Computed values

1. decomposition of chemisorbed or physisorbed CCHCHCHC to surface-bound CCHCHCC and H on Al/Sc-terminated Al3Sc(111): RPBE//rev-vdW-DF2 (remark: not checked against measurements) reaction energy E_rxn, non-interacting separate adsorbates 0.50 eV
2. CH2CC* → CHCC* + H* on Ni(111): optB88-vdW//rev-vdW-DF2 (remark: not checked against measurements) reaction energy E_rxn, non-interacting separate adsorbates 0.22 eV
3. polar orthorhombic (Pca21) HfO2 with La on 6.25% of the cation sites and Ta on 6.25% of the cation sites, (001) film at -2% biaxial strain, one quasi-random Hf28La2Ta2O64 cell, single domain, axis 1 the long one and 3 along the polarization as counted from fluorite: r2SCAN+rVV10 (remark: not checked against measurements) elastic constant C11 447 GPa, elastic constant C22 415 GPa, elastic constant C33 415 GPa, elastic constant C23 158 GPa, elastic constant C13 146 GPa, elastic constant C12 199 GPa
4. HN(CH3)2* on N/Ti-terminated TiN(100): rev-vdW-DF2 ΔZPVE on adsorption 0.07 eV, Bader net charge Q_ads 0.00 e, ΔWF on adsorption, 1.07 nm² per adsorbate -0.56 eV, top harmonic vibrational frequency of the adsorbed species 3334 cm-1
5. acetone adsorbed on bare cubic TaN(100), distorted, coverage 0.65 per nm², intact: r2SCAN+rVV10 (remark: the thin slab distorts; the surface is metastable, as it has a lower form) sum of the net atomic Bader charges over the adsorbate -1.05 e, change in surface work function due to the adsorbate 0.20 eV
6. Si1 V3 (Pm-3n, #223), randomly placed Si atoms on V sites, defect-to-lattice-site ratio 6.2:100, corresponding to 8% of the vanadium positions: DFT-PBEsol density of states at the Fermi level 0.94 states/(eV atom)
7. bixbyite In2O3, Cl at the O position (Cl_O), q = +1, defect density 1×10²⁰ cm⁻³, without phonon-carrier scattering: r2SCAN + T-matrix and Boltzmann transport (remark: this method missed its lab check on dopants that give free carriers; the defect's scattering is probably a little low) lattice contribution to the thermal conductivity at 200 K 19.5 W/m·K, lattice contribution to the thermal conductivity at 400 K 8.93 W/m·K, lattice contribution to the thermal conductivity at 600 K 6.03 W/m·K
8. the reaction Al(Me-amd)(C2H5)2* → Al(C2H5)2* + Me-amd* on Al/Rh-terminated RhAl(110), Me-amd: N,N'-dimethylacetamidinate: rev-vdW-DF2 (remark: this method puts whole depositions too far uphill) reaction energy E_rxn, non-interacting separate adsorbates 0.08 eV